Within r2SCAN, diffusion of the interstitial H along the Σ7 (321)[-111] symmetric tilt grain boundary in diamond-cubic Si (charge state q = 0) (remark: not checked against measurements) is found to have a migration barrier (along [-111]) of 1.00 eV, a migration barrier (along [1-45]) of 1.00 eV, a migration barrier in the easiest direction minus the bulk's of 0.61 eV and a migration barrier in the easiest direction minus the bulk's, plus the segregation energy of -0.40 eV. Cu migration by the interstitial mechanism in monoclinic HfO2 (P21/c) (path: the lowest for long-range travel, charge +2) was studied in PBEsol (remark: not checked against measurements), where its migration barrier equals 3.02 eV. La diffusion by exchange with a vacancy in tungsten silicide (I4/mmm) (Si-site substitutional–vacancy pair, vacancy also on the Si site) was studied in PBEsol on r2SCAN geometries (remark: not checked against measurements; an upper bound; activation energies built on it missed their lab check), where its migration barrier (within the (001) plane) equals 2.09 eV and its upper bound on the migration barrier (in all three dimensions) equals 3.16 eV. C interstitial migration in anatase (titanium(IV) oxide) (path: the lowest for long-range travel, charge +4) was studied in r2SCAN (remark: not checked against measurements), where its migration barrier equals 1.35 eV, its migration volume (positive if pressure raises the barrier) equals 1.4 Å³, its slope of the migration barrier with tensile biaxial strain in the (001) plane equals -59 meV/%, its slope of the migration barrier with tensile strain under uniaxial stress along [100] (minimum over orientations) equals -34 meV/% and its slope of the migration barrier with tensile strain under uniaxial stress along [100] (maximum over orientations) equals -14 meV/%. Zn diffusion by exchange with a vacancy in nickel monoaluminide (Pm-3m) (Ni-site substitutional–vacancy pair, vacancy also on the Ni site) was studied in r2SCAN (remark: not checked against measurements; an upper bound; activation energies built on it missed their lab check), where its migration barrier (in all three dimensions) equals 2.87 eV and its top of the highest hop in which the guest moves (above the lowest guest-vacancy pair) equals 1.45 eV. Al vacancy in Ni2Al3 (P-3m1) was studied in PBEsol (remark: the same calculation in r2SCAN missed its lab check on diffusion in compounds), where its migration barrier (in the basal plane) equals 0.65 eV, its activation energy of diffusion, formation plus migration (in the basal plane, stoichiometric crystal at 300 °C) equals 3.53 eV, its migration barrier counted from the lowest metastable state on its path (in the basal plane) equals 0.54 eV, its migration barrier (along c) equals 1.00 eV and its activation energy of diffusion, formation plus migration (along c, stoichiometric crystal at 300 °C) equals 3.89 eV. Within PBEsol, C-vacancy-assisted migration of C-site Si in diamond (carbon) (path: the lowest for long-range travel, charge -2) is found to have a migration barrier of 7.43 eV. Zn diffusion by exchange with a vacancy in tantalum disilicide (P6222) (Si-site substitutional–vacancy pair, vacancy also on the Si site) was studied in r2SCAN (remark: not checked against measurements; activation energies built on it missed their lab check), where its migration barrier (within the (001) plane) equals 0.81 eV, its upper bound on the migration barrier (in all three dimensions) equals 0.91 eV and its top of the highest hop in which the guest moves (above the lowest guest-vacancy pair) equals 0.81 eV. H interstitial migration in β-trisilicon tetranitride (P63/m) (path: the lowest for long-range travel along one line, charge -1) was studied in HSE06 (remark: not checked against measurements), where its migration barrier equals 0.78 eV, its migration volume (positive if pressure raises the barrier) equals -4.6 Å³, its slope of the migration barrier with tensile biaxial strain in the (001) plane equals 203 meV/%, its slope of the migration barrier with tensile strain under uniaxial stress along [100] (minimum over orientations) equals 15 meV/% and its slope of the migration barrier with tensile strain under uniaxial stress along [100] (maximum over orientations) equals 101 meV/%. Mo diffusion by exchange with a vacancy in titanium aluminum nitride Ti2AlN (P63/mmc) (Al-site substitutional–vacancy pair, vacancy also on the Al site) was studied in optB86b-vdW on r2SCAN geometries (remark: not checked against measurements; activation energies built on it missed their lab check), where its migration barrier (within the (001) plane) equals 0.86 eV and its top of the highest hop in which the guest moves (above the lowest guest-vacancy pair) equals 0.86 eV. W interstitial migration in titanium(IV) carbide (Fm-3m) was studied in HSE06 on r2SCAN geometries (remark: not checked against measurements; a lower, disordered structure isn't counted; a hybrid on so coarse a k-mesh is unreliable in a metal), where its migration barrier (in all three dimensions) equals 2.04 eV. Within r2SCAN, Li interstitial migration in gallium monoarsenide (path: the lowest for long-range travel, charge +1) is found to have a migration barrier of 0.52 eV. Within r2SCAN, Al vacancy in Pt2Al3 (P-3m1) (remark: this method missed its lab check on diffusion in compounds) is found to have a migration barrier (in the basal plane) of 1.25 eV, an activation energy of diffusion, formation plus migration (in the basal plane, stoichiometric crystal at 300 °C) of 2.97 eV, a migration barrier counted from the lowest metastable state on its path (in the basal plane) of 0.80 eV, a migration barrier (along c) of 1.30 eV and an activation energy of diffusion, formation plus migration (along c, stoichiometric crystal at 300 °C) of 3.02 eV. Co diffusion by exchange with a vacancy in columbium (Im-3m) (Nb-site substitutional–vacancy pair, vacancy also on the Nb site) was studied in optB86b-vdW on r2SCAN geometries (remark: not checked against measurements), where its migration barrier (in all three dimensions) equals 1.54 eV, its top of the highest hop in which the guest moves (above the lowest guest-vacancy pair) equals 1.54 eV and its solute-vacancy binding energy (positive if they attract) equals 0.32 eV. Al interstitial migration in ditantalum carbide (P-3m1) was studied in RPBE on r2SCAN geometries (remark: not checked against measurements), where its migration barrier (within the (001) plane) equals 3.46 eV, its upper bound on the migration barrier (in all three dimensions) equals 4.11 eV and its solution energy at the highest saddle (against bulk Al) equals 8.67 eV. H migration by the interstitial mechanism in α-quartz GeO2 (P3121) (path: the lowest for long-range travel, charge +1) was studied in PBEsol (remark: not checked against measurements), where its migration barrier equals 0.16 eV.